When Au6Bi3In2Sb (Pm, #6) is calculated with optB88-vdW (remark: doubtful: it includes the strain energy of another functional's geometry), the formation energy referenced to the Cmcm phases of Au3InBi2 and Au3InSb2 is -0.160 meV/atom.